Simulation summary

When Y2Pd4Au3 (No. 12) is calculated with DFT (r2SCAN), the mean Bader basin volume V_Bader of Y is 13.9 Å³, the mean Bader basin volume V_Bader of Pd is 18.9 Å³ and the mean Bader basin volume V_Bader of Au is 21.1 Å³.